Computed values

With r2SCAN-D4//ωB97X-D3(BJ), we obtain for the electron-induced dipolar dissociation of gaseous AsCl₃ into Cl⁻ and AsCl₂⁺ (remark: not checked against measurements) a thermodynamic threshold (T = 0 K) of 8.26 eV.